Simulation summary

According to DFT (r2SCAN), Ag7SiF12 (No. 148) has a log moment slope with log volume of -0.60 and a hydrostatic bulk modulus of 32.3 GPa.

According to DFT (r2SCAN), Sc6Mg5Sb (Cmmm) has a log moment slope with log volume of 2.38 and a hydrostatic bulk modulus of 54.9 GPa.

According to r²SCAN+U, MnTi4(PO4)6 (R-3) has a log moment slope with log volume of 0.00 and a hydrostatic bulk modulus of 113 GPa.

According to DFT (r2SCAN), Ga3Pt12V (No. 123) has a log moment slope with log volume of 2.17 and a hydrostatic bulk modulus of 242 GPa.

At the DFT (r2SCAN) level, Cu2AgF6 (No. 12) shows a log moment slope with log volume of 0.02 and a hydrostatic bulk modulus of 61.5 GPa.

At the DFT (r2SCAN) level, CuCo4Ti (No. 216) shows a log moment slope with log volume of 1.05 and a hydrostatic bulk modulus of 177 GPa.

According to DFT (r2SCAN), In5Mn2Nb4 (No. 10) has a log moment slope with log volume of 4.50 and a hydrostatic bulk modulus of 107 GPa.

At the DFT (r2SCAN) level, AlRh3Fe2 (No. 65) shows a log moment slope with log volume of 0.35 and a hydrostatic bulk modulus of 212 GPa.

At the DFT (r2SCAN) level, IrNiSr (No. 74) shows a log moment slope with log volume of 2.52 and a hydrostatic bulk modulus of 118 GPa.

According to DFT (r2SCAN), MnRu6Ga5 (Cmmm) has a log moment slope with log volume of 1.77 and a hydrostatic bulk modulus of 223 GPa.

According to DFT (r2SCAN), RhMnSrP2 (No. 119) has a log moment slope with log volume of 0.74 and a hydrostatic bulk modulus of 73.0 GPa.

At the DFT (r2SCAN) level, CoTi2B2 (No. 65) shows a log moment slope with log volume of 1.86 and a hydrostatic bulk modulus of 207 GPa.

According to DFT (r2SCAN), NiMn3Sc2 (No. 12) has a log moment slope with log volume of 1.10 and a hydrostatic bulk modulus of 76.9 GPa.

At the DFT (r2SCAN) level, CeZn3 (Cmcm) shows a log moment slope with log volume of 1.18 and a hydrostatic bulk modulus of 63.1 GPa.

At the DFT (r2SCAN) level, AlGaV4 (No. 123) shows a log moment slope with log volume of 11.6 and a hydrostatic bulk modulus of 109 GPa.

According to DFT (r2SCAN), Ag3Ca4F12 (No. 204) has a log moment slope with log volume of 0.05 and a hydrostatic bulk modulus of 70.4 GPa.